PBE gives AlInN2 (space group P3m1) (6 GPa) a lattice constant a of 3.292 Å, a lattice constant c of 5.439 Å, a density of 5.522 g/cm³, a mean distance to the nearest neighbour of 1.947 Å, a shortest distance from Al to its first shell of neighbours of 1.861 Å and a longest distance from Al to its first shell of neighbours of 1.976 Å.